DFT results

compound; space group; system; functional; computed smallest direct gap [eV]
2H-WTe2; P63/mmc; -1% uniaxial strain along [0001]; HSE06; 1.315
2H-CuAlO₂; -; -4.5% uniaxial strain along [1-100], other dimensions held; r2SCAN; 2.721